Calculated properties

## pristine W(110), reaction Mo(cht)(CO)3 → C10H7MoO3* + H* (by C-H scission; Mo(cht)(CO)3 = tricarbonyl(cycloheptatriene)molybdenum) at a full inhibitor layer of butanal (bound by butanal → C4H7O* + ½ H2; 4.0 per nm²), supercell area 1.48 nm², p_gas = 10 Pa
transition-state theory on r²SCAN+rVV10 results
remark: not checked against measurements; with estimated vibrations
log₁₀ of the Arrhenius prefactor for the surface reaction starting from the adsorbed state, in s⁻¹, at 250 °C: 9.4
log10 of the forward rate constant from the adsorbed state (s⁻¹) at 250 °C: -14.1

## TiN (100), bare, reaction [C4H9S]* + TiBr4 → Br* + [C4H9S]TiBr3 at a full inhibitor layer of butanethiol (bound by BuSH → C4H9S* + ½ H2; 5.6 per nm²), less one molecule per cell,, supercell area 1.78 nm², p_gas = 10 Pa
transition-state theory on r²SCAN+rVV10 results
remark: not checked against measurements; from a constrained structure, not a true saddle; the reference layer relaxed to a lower form; with estimated vibrations
log₁₀ of the Arrhenius prefactor for the surface reaction starting from the adsorbed state, in s⁻¹, at 400 °C: 12.0
log10 of the forward rate constant from the adsorbed state (s⁻¹) at 400 °C: -1.6

## non-crystalline HfO2 with 6.7 surface OH groups per square nanometer, reaction O-H* + HfCp(OMe)3 → O-Hf(OMe)3* + CpH (HfCp(OMe)3 = (cyclopentadienyl)trimethoxohafnium) at a full inhibitor layer of butanethiol (bound by BuSH + OH* → C4H9S* + H2O; 3.3 per nm²), supercell area 1.19 nm², p_gas = 10 Pa
transition-state theory on r²SCAN+rVV10 results
remark: not checked against measurements; one patch of a glass that a learned potential made; with estimated vibrations
log₁₀ of the Arrhenius prefactor for the surface reaction starting from the adsorbed state, in s⁻¹, at 250 °C: 7.3
log10 of the forward rate constant from the adsorbed state (s⁻¹) at 250 °C: -6.1

## pristine Cu(111), reaction Ru(tmm)(CO)3 → Ru(tmm)(CO)2* + CO* (Ru(tmm)(CO)3 = tricarbonyl(trimethylenemethane)ruthenium) at a full inhibitor layer of 1-hexyne (bound by BuCCH → C6H9* + ½ H2; 6.1 per nm²), supercell area 1.48 nm², p_gas = 10 Pa
transition-state theory on r²SCAN+rVV10 results
remark: not checked against measurements; a surface atom is drawn up, over an unknown barrier; from a constrained structure, not a true saddle; its electronic state is in doubt; with estimated vibrations
log₁₀ of the Arrhenius prefactor for the surface reaction starting from the adsorbed state, in s⁻¹, at 250 °C: 12.6
log10 of the forward rate constant from the adsorbed state (s⁻¹) at 250 °C: -21.2
log10 of the reactive sticking coefficient at 250 °C: -36.9

## bare Ru(0001), reaction Cu(hfac)2 → Cu(hfac)* + hfac* (Cu(hfac)2 = bis(hexafluoroacetylacetonato)copper), 1.57 nm² cell, gas at 10 Pa
transition-state theory on r²SCAN+rVV10 results
remark: this method missed its lab check on sticking probabilities; a higher saddle may lie on the way; an unconfirmed saddle; crowded by its periodic images; the adsorbed molecule has a nearly broken bond; with estimated vibrations
log₁₀ of the Arrhenius prefactor for the surface reaction starting from the adsorbed state, in s⁻¹, at 250 °C: 13.5
log10 of the forward rate constant from the adsorbed state (s⁻¹) at 250 °C: 4.4

## non-crystalline SiO2 with 4.1 surface OH groups per square nanometer, reaction O-H* + HfCp(NMe2)3 → O-Hf(C5H5)(NMe2)2* + HNMe2 (HfCp(NMe2)3 = (cyclopentadienyl)tris(dimethylamido)hafnium) at a full inhibitor layer of (dimethylamino)dimethyl(octyl)silane (bound by SiMe2(nOct)(NMe2) + H* → SiC10H23* + C2H7N; 2.8 per nm²), supercell area 1.45 nm², p_gas = 10 Pa
transition-state theory on r²SCAN+rVV10 results
remark: not checked against measurements; from a constrained structure, not a true saddle; one patch of a glass that a learned potential made; the slab has a lower form; with estimated vibrations
log₁₀ of the Arrhenius prefactor for the surface reaction starting from the adsorbed state, in s⁻¹, at 250 °C: 10.2
log10 of the forward rate constant from the adsorbed state (s⁻¹) at 250 °C: -36.5